Relaxed structures from a DFT study of a Si dangling bond (backed by three O) near the interface of SiO2 on Si(001) (model 4)

They can include metastable forms and reference structures, such as a clean host or a free molecule. Learned potentials proposed many of the starting structures, and made any amorphous part.

A reaction's end (H7O110Si165, net moment 1 μB), relaxed in HSE06:
282
Lattice="11.5491 0 0 0 11.5491 0 0.6552 -0.0234 34.7783" pbc="T T T"
Si 10.492 0.013 0.253
O 7.767 7.359 0.282
Si 6.164 11.209 0.383
O 9.927 1.498 0.557
Si 6.215 7.724 0.58
Si 1.306 -0.001 0.809
Si 1.316 3.952 0.817
O 6.221 1.194 0.918
Si 10.479 4.201 0.95
O 5.562 6.345 1.117
Si 1.475 7.697 1.095
Si 10.639 7.709 1.106
O 9.698 10.74 1.398
O 5.906 3.77 1.691
Si 1.864 1.952 2.038
Si 9.823 2.265 2.034
Si 5.996 9.553 2.048
Si 5.969 2.198 2.19
Si 1.98 5.721 2.249
Si 1.932 9.696 2.193
Si 5.848 5.291 2.322
Si 9.941 5.906 2.377
Si 9.876 9.452 2.395
Si 3.904 1.884 3.349
Si 3.997 9.599 3.373
Si 0.083 1.924 3.549
Si 7.923 1.948 3.46
Si 7.872 5.72 3.506
Si 7.837 9.513 3.538
Si 3.917 5.63 3.594
Si 0.211 5.75 3.779
Si 0.194 9.636 3.76
Si 3.974 7.668 4.803
Si 3.991 11.522 4.769
Si 7.884 11.525 4.803
Si 3.916 3.704 4.898
Si 7.903 3.813 4.896
Si 7.807 7.617 4.907
Si 0.15 0.049 4.984
Si 0.138 3.777 5.001
Si 0.19 7.69 5.059
Si 5.927 11.54 6.149
Si 5.909 3.785 6.184
Si 5.87 7.653 6.218
Si 2.067 3.756 6.325
Si 9.761 3.807 6.319
Si 2.143 7.68 6.313
Si 9.739 7.656 6.278
Si 2.124 11.539 6.251
Si 9.743 11.528 6.268
Si 5.906 9.607 7.539
Si 5.928 1.884 7.569
Si 9.748 1.88 7.649
Si 2.103 5.722 7.624
Si 5.89 5.714 7.558
Si 9.763 5.743 7.637
Si 2.109 9.618 7.633
Si 9.75 9.588 7.61
Si 2.098 1.862 7.675
Si 7.812 5.736 8.937
Si 7.813 9.582 8.935
Si 4.039 1.9 8.985
Si 7.82 1.892 8.979
Si 11.69 1.87 8.987
Si 4.018 5.715 8.98
Si 11.707 5.733 8.961
Si 4.034 9.61 8.983
Si 11.692 9.58 8.956
Si 7.833 3.837 10.317
Si 11.697 3.815 10.329
Si 11.706 7.646 10.319
Si 4.025 7.65 10.319
Si 7.824 7.652 10.299
Si 4.03 11.537 10.342
Si 7.819 11.494 10.296
Si 11.67 11.495 10.327
Si 4.03 3.815 10.364
Si 9.757 7.647 11.649
Si 2.068 11.498 11.638
Si 2.077 3.807 11.681
Si 5.956 3.84 11.722
Si 9.757 3.85 11.675
Si 2.091 7.622 11.665
Si 5.935 7.638 11.697
Si 5.948 11.53 11.701
Si 9.725 11.517 11.659
Si 2.044 1.861 12.995
Si 9.69 1.914 12.999
Si 2.098 9.564 12.973
Si 5.904 9.583 13.009
Si 9.757 9.577 12.984
Si 6.012 1.913 13.057
Si 2.093 5.713 13.071
Si 5.965 5.744 13.118
Si 9.766 5.761 13.077
Si 4.025 1.805 14.261
Si 11.608 1.899 14.304
Si 7.838 9.616 14.33
Si 11.71 9.601 14.291
Si 11.699 5.763 14.431
Si 3.986 9.505 14.37
Si 7.89 2.004 14.545
Si 4.02 5.681 14.455
Si 7.889 5.779 14.531
Si 4.053 11.454 15.643
Si 11.712 11.52 15.631
Si 3.97 3.649 15.67
Si 11.604 3.78 15.708
Si 11.726 7.758 15.727
Si 7.906 11.499 15.708
Si 3.98 7.619 15.797
Si 7.802 7.787 15.78
Si 7.984 3.94 16.051
Si 2.01 3.361 16.841
Si 2.112 0.299 16.868
Si 5.976 0.045 16.998
Si 9.779 8.078 16.983
Si 9.843 11.343 17.007
O 6.776 3.993 17.193
Si 5.901 7.604 17.159
Si 2.042 7.706 17.153
O 2.034 1.831 17.434
Si 5.428 3.102 17.409
Si 9.944 3.965 17.378
O 5.94 1.573 17.534
O 9.865 9.708 17.722
H 5.978 6.274 17.813
O 1.972 4.334 18.138
O 2.13 10.892 18.172
O 6.088 10.639 18.332
O 9.873 0.717 18.364
O 9.769 7.216 18.366
Si 1.84 5.877 18.57
H 9.944 9.682 18.748
O 4.646 3.307 18.822
Si 5.575 9.184 18.849
Si 2.431 9.423 18.763
Si 10.344 5.785 18.918
Si 9.819 2.246 18.979
O 3.992 9.283 19.163
O 0.37 5.994 19.259
O 3.086 6.117 19.558
O 8.411 2.359 19.785
O 10.997 2.485 20.084
O 1.616 9.461 20.171
O 9.877 9.844 20.237
O 9.608 5.56 20.347
O 6.305 8.824 20.265
H 9.217 10.541 20.317
Si 4.567 2.814 20.361
O 5.386 6.388 20.714
O 0.886 0.468 20.76
O 3.603 1.589 20.819
O 6.017 2.278 20.79
Si 3.924 5.725 20.861
Si 7.549 2.448 21.143
O 4.098 4.146 21.147
Si 6.285 7.586 21.315
Si 1.362 10.571 21.324
Si 11.68 1.762 21.359
O 7.788 7.074 21.515
Si 9.262 6.456 21.649
O 10.312 7.686 21.773
Si 10.285 9.293 21.756
O 7.727 3.856 21.921
O 3.073 6.348 22.066
O 8.014 1.3 22.193
O 0.98 2.825 22.246
O 11.717 9.891 22.202
O 2.7 10.952 22.155
Si 3.603 0.77 22.257
O 10.588 1.124 22.357
H 4.955 0.361 22.63
O 9.066 9.88 22.628
O 5.662 8 22.744
O 9.348 5.53 22.983
Si 9.274 1.42 23.22
Si 8.464 4.212 23.317
O 3.021 1.773 23.402
Si 1.902 2.925 23.6
Si 2.822 5.987 23.605
O 9.34 2.934 23.792
O 2.543 4.403 23.777
O 1.526 6.856 24.044
Si 8.727 10.298 24.152
Si 5.369 7.562 24.27
O 9.156 0.302 24.37
O 4.172 6.474 24.382
O 7.149 10.192 24.4
O 7.385 4.488 24.482
O 6.726 6.949 24.923
O 1.047 2.638 24.952
O 5.025 8.884 25.139
O 9.55 9.273 25.063
Si 0.901 7.07 25.509
Si 7.232 5.597 25.638
Si 6.094 10.014 25.61
O 11.146 6.127 25.734
O 11.963 8.592 25.824
O 5.212 2.42 25.916
O 5.29 11.376 25.897
H 5.45 3.299 26.227
O 8.633 5.73 26.408
Si 10.487 9.057 26.354
Si 0.926 2.314 26.529
O 2.09 6.57 26.479
O 6.121 5.138 26.736
Si 5.491 1.133 26.834
O 11.255 1.294 26.791
Si 10.048 6.267 26.926
O 6.963 9.545 26.907
O 2.269 1.59 27.038
O 10.432 10.406 27.188
O 9.915 7.846 27.269
O 6.998 1.086 27.406
O 0.699 3.636 27.427
Si 10.658 0.275 27.89
O 2.705 10.703 27.943
Si 2.586 6.597 28.006
O 4.516 1.058 28.14
Si 5.708 5.914 28.115
O 4.117 6.114 28.115
Si 2.936 0.739 28.224
O 10.564 5.458 28.222
O 6.543 7.292 28.221
Si 6.427 8.905 28.295
O 4.858 9.242 28.271
O 9.332 0.952 28.477
O 2.454 8.121 28.493
Si 11.907 4.643 28.643
Si 3.34 9.44 28.716
Si 7.811 1.345 28.767
O 1.617 5.641 28.865
O 11.63 11.496 29.124
O 7.638 2.902 29.162
O 6.147 5.04 29.373
O 7.222 9.507 29.56
O 2.304 1.104 29.685
O 7.253 0.504 30.016
O 11.653 3.908 30.042
Si 6.716 3.764 30.159
O 3.391 9.734 30.28
Si 0.947 0.48 30.368
O 5.432 2.964 30.739
Si 7.299 10.617 30.75
H 7.268 6.778 30.957
O 11.613 1.569 31.154
O 7.62 4.285 31.397
O 1.307 10.816 31.38
Si 11.663 3.151 31.466
O 6.851 7.457 31.487
Si 2.519 9.773 31.619
O 8.659 10.57 31.635
O 6.016 10.518 31.719
O 1.996 8.297 32.04
O 4.528 1.088 32.348
Si 5.003 2.612 32.268
O 1.447 3.339 32.331
O 4.346 7.135 32.273
O 10.443 3.671 32.374
Si 5.895 7.019 32.709
O 3.575 10.255 32.734
Si 4.932 11.123 32.749
O 3.901 3.641 32.817
O 2.212 5.732 32.827
Si 2.858 7.207 32.892
Si 7.173 4.226 32.969
Si 9.208 10.317 33.145
O 6.318 2.869 33.182
O 6.233 5.515 33.197
O 9.545 8.738 33.189
Si 2.45 4.179 33.266
O 10.057 6.132 33.301
O 10.59 11.089 33.556
Si 10.011 4.534 33.684
O 8.442 4.186 33.938
O 6.14 8.039 33.944
Si 9.783 7.483 34.176
O 8.079 10.804 34.203
H 2.731 0.026 34.337
O 5.478 11.095 34.256
O 2.894 7.686 34.422

A reaction's end (H7O110Si165, net moment 1 μB), relaxed in HSE06:
282
Lattice="11.5491 0 0 0 11.5491 0 0.6552 -0.0234 34.7783" pbc="T T T"
Si 10.494 0.01 0.253
O 7.777 7.352 0.291
Si 6.165 11.209 0.375
O 9.931 1.497 0.558
Si 6.222 7.718 0.574
Si 1.319 3.951 0.816
Si 1.308 11.545 0.809
O 6.225 1.19 0.922
Si 10.481 4.199 0.95
O 5.564 6.342 1.114
Si 1.48 7.697 1.092
Si 10.642 7.708 1.103
O 9.706 10.745 1.41
O 5.905 3.767 1.698
Si 1.863 1.951 2.038
Si 9.824 2.263 2.035
Si 5.995 9.55 2.04
Si 5.969 2.194 2.191
Si 1.979 5.72 2.249
Si 1.929 9.695 2.196
Si 5.849 5.291 2.32
Si 9.943 5.905 2.377
Si 9.877 9.449 2.395
Si 3.903 1.882 3.348
Si 3.998 9.597 3.369
Si 7.924 1.945 3.462
Si 7.873 5.718 3.506
Si 7.834 9.511 3.534
Si 0.083 1.919 3.55
Si 3.917 5.63 3.592
Si 0.211 5.748 3.781
Si 0.192 9.63 3.765
Si 3.971 7.667 4.802
Si 3.99 11.519 4.766
Si 7.882 11.521 4.803
Si 3.915 3.703 4.895
Si 7.9 3.811 4.897
Si 7.804 7.616 4.906
Si 0.147 0.044 4.986
Si 0.137 3.773 5
Si 0.187 7.685 5.062
Si 5.906 3.783 6.185
Si 5.867 7.652 6.219
Si 5.924 11.538 6.15
Si 2.066 3.751 6.323
Si 9.759 3.804 6.318
Si 2.142 7.677 6.313
Si 9.735 7.654 6.279
Si 2.123 11.533 6.25
Si 9.739 11.524 6.27
Si 5.902 9.605 7.544
Si 5.924 1.882 7.573
Si 2.1 5.717 7.623
Si 5.886 5.712 7.559
Si 9.757 5.739 7.636
Si 2.105 9.614 7.637
Si 9.745 9.584 7.612
Si 2.096 1.857 7.674
Si 9.743 1.877 7.651
Si 7.806 5.732 8.936
Si 7.809 9.579 8.938
Si 4.033 1.894 8.988
Si 7.815 1.889 8.981
Si 11.686 1.864 8.985
Si 4.012 5.71 8.979
Si 11.702 5.729 8.957
Si 4.03 9.607 8.988
Si 11.688 9.576 8.957
Si 7.824 3.834 10.319
Si 11.692 3.81 10.323
Si 4.019 7.643 10.32
Si 7.817 7.648 10.3
Si 11.7 7.64 10.317
Si 4.024 11.533 10.347
Si 7.814 11.491 10.299
Si 11.664 11.491 10.328
Si 4.019 3.811 10.363
Si 9.753 7.641 11.65
Si 2.059 11.495 11.647
Si 2.065 3.804 11.685
Si 5.943 3.833 11.724
Si 9.753 3.843 11.671
Si 2.083 7.618 11.668
Si 5.929 7.63 11.703
Si 5.943 11.524 11.707
Si 9.72 11.509 11.664
Si 2.029 1.861 13.003
Si 9.687 1.911 12.998
Si 2.086 9.558 12.979
Si 5.899 9.574 13.014
Si 9.754 9.567 12.986
Si 5.998 1.909 13.061
Si 2.081 5.71 13.077
Si 5.953 5.731 13.126
Si 9.762 5.75 13.071
Si 4.011 1.797 14.264
Si 11.597 1.887 14.313
Si 7.83 9.602 14.327
Si 11.707 9.589 14.298
Si 11.688 5.764 14.435
Si 3.976 9.499 14.368
Si 7.881 2.001 14.53
Si 4.005 5.681 14.461
Si 7.883 5.757 14.517
Si 4.025 11.445 15.646
Si 11.677 11.506 15.64
Si 3.96 3.643 15.668
Si 11.587 3.78 15.71
Si 11.702 7.749 15.749
Si 7.904 11.503 15.683
Si 3.964 7.621 15.804
Si 7.81 7.757 15.763
Si 7.991 3.929 16.058
Si 1.997 3.355 16.838
Si 2.078 0.277 16.878
Si 5.972 0.035 16.963
Si 9.753 8.128 17.017
Si 9.806 11.258 17.029
Si 5.904 7.584 17.132
O 6.767 3.986 17.179
Si 2.03 7.716 17.166
O 2.017 1.822 17.413
Si 5.423 3.094 17.405
Si 9.945 3.959 17.408
O 5.938 1.566 17.49
O 9.761 9.69 17.565
H 5.952 6.243 17.764
O 1.969 4.334 18.125
O 2.105 10.884 18.188
O 9.868 0.728 18.303
O 6.087 10.615 18.276
O 9.736 7.212 18.37
Si 1.845 5.877 18.57
O 4.636 3.282 18.812
Si 5.594 9.164 18.819
Si 2.434 9.426 18.797
Si 10.339 5.803 18.934
Si 9.847 2.208 18.986
O 4.011 9.267 19.1
O 0.373 6.003 19.242
O 3.099 6.101 19.549
H 9.798 9.522 19.556
O 8.46 2.379 19.811
O 11.059 2.423 20.054
O 6.313 8.798 20.234
O 1.727 9.45 20.249
H 7.837 11.094 20.225
O 10.345 9.847 20.27
Si 4.588 2.803 20.363
O 9.641 5.567 20.375
O 5.408 6.374 20.701
O 0.964 0.445 20.845
O 3.639 1.578 20.838
O 6.051 2.286 20.754
Si 3.943 5.719 20.855
O 4.116 4.14 21.138
Si 7.574 2.445 21.154
Si 6.312 7.573 21.299
Si 11.712 1.736 21.368
Si 1.43 10.544 21.411
O 7.817 7.076 21.503
Si 9.294 6.463 21.686
Si 10.408 9.287 21.771
O 7.729 3.855 21.937
O 10.35 7.667 21.861
O 3.093 6.348 22.056
O 8.009 1.313 22.227
O 0.994 2.834 22.24
O 2.789 10.938 22.213
Si 3.649 0.777 22.289
O 11.828 9.858 22.335
O 10.599 1.141 22.363
O 9.148 9.87 22.609
H 5.014 0.423 22.671
O 5.684 7.986 22.727
O 9.345 5.521 23.012
Si 9.287 1.414 23.229
Si 8.467 4.199 23.334
O 3.038 1.789 23.413
Si 1.913 2.936 23.592
Si 2.837 5.994 23.597
O 9.345 2.926 23.816
O 2.553 4.414 23.774
O 1.546 6.868 24.044
Si 8.771 10.28 24.116
Si 5.388 7.56 24.255
O 9.181 0.286 24.371
O 4.188 6.477 24.374
O 7.187 10.169 24.365
O 7.386 4.473 24.503
O 1.057 2.655 24.948
O 6.737 6.944 24.924
O 5.049 8.888 25.116
O 9.566 9.261 25.067
Si 0.92 7.079 25.508
Si 7.247 5.596 25.643
Si 6.13 10.013 25.571
O 11.166 6.134 25.737
O 11.985 8.597 25.841
O 5.231 2.421 25.915
O 5.327 11.377 25.863
H 5.474 3.297 26.229
O 8.647 5.739 26.411
Si 10.501 9.06 26.354
Si 0.937 2.319 26.519
O 2.109 6.571 26.478
Si 5.511 1.123 26.815
O 11.269 1.296 26.779
O 6.143 5.147 26.757
Si 10.064 6.275 26.924
O 6.98 9.546 26.886
O 2.281 1.595 27.029
O 10.436 10.41 27.192
O 9.934 7.851 27.278
O 7.013 1.072 27.402
O 0.711 3.632 27.433
Si 10.667 0.283 27.878
O 2.698 10.702 27.941
Si 2.599 6.595 28.005
O 4.529 1.036 28.119
Si 5.722 5.927 28.125
O 4.13 6.114 28.128
Si 2.947 0.739 28.209
O 10.576 5.46 28.222
O 6.548 7.312 28.246
O 4.865 9.262 28.249
Si 6.434 8.927 28.275
O 9.349 0.976 28.473
O 2.468 8.12 28.497
Si 11.918 4.646 28.64
Si 3.348 9.443 28.705
Si 7.825 1.358 28.755
O 1.63 5.641 28.866
O 7.627 2.917 29.134
O 11.639 11.509 29.117
O 6.171 5.079 29.405
O 7.221 9.533 29.547
O 2.322 1.107 29.675
O 7.28 0.53 30.022
O 11.662 3.916 30.045
Si 6.729 3.772 30.156
O 3.412 9.732 30.273
Si 0.963 0.485 30.354
O 5.437 2.981 30.74
Si 7.308 10.637 30.739
H 7.074 6.882 30.78
O 11.635 1.57 31.156
O 7.648 4.251 31.398
O 1.32 10.818 31.366
Si 11.673 3.153 31.462
O 6.876 7.486 31.497
Si 2.533 9.778 31.606
O 8.664 10.57 31.634
O 6.026 10.544 31.713
O 2.009 8.305 32.041
Si 5.008 2.626 32.266
O 1.453 3.346 32.335
O 4.354 7.127 32.275
O 4.526 1.104 32.351
O 10.453 3.662 32.378
Si 5.908 7.021 32.696
O 3.583 10.265 32.727
Si 4.936 11.137 32.739
O 3.91 3.657 32.822
O 2.211 5.742 32.842
Si 2.866 7.213 32.891
Si 7.186 4.222 32.962
Si 9.21 10.315 33.14
O 6.32 2.875 33.19
O 6.25 5.517 33.179
O 9.545 8.736 33.193
Si 2.455 4.187 33.264
O 10.069 6.128 33.305
O 10.593 11.082 33.561
Si 10.016 4.529 33.68
O 8.449 4.186 33.943
O 6.159 8.036 33.936
Si 9.785 7.479 34.172
O 8.085 10.803 34.206
O 5.481 11.102 34.249
H 2.74 0.013 34.34
O 2.905 7.695 34.424
